{"compound": "Cu diffusion along the coincidence interface of Ru(0001) with Si-terminated 3C-SiC(111)", "system": "surface cell ratio 4:3, misorientation 30°, ε1 = 1.4% and ε2 = 1.4% in SiC", "method": "DFT-r2SCAN", "remark": "this method missed its lab check; an idealized interface; metastable, as the host can rebuild around the defect", "Cu interstitial(cy) migration barrier along [2-1-10] [eV]": 0.53, "Cu interstitial(cy) migration barrier along [01-10] [eV]": 0.53}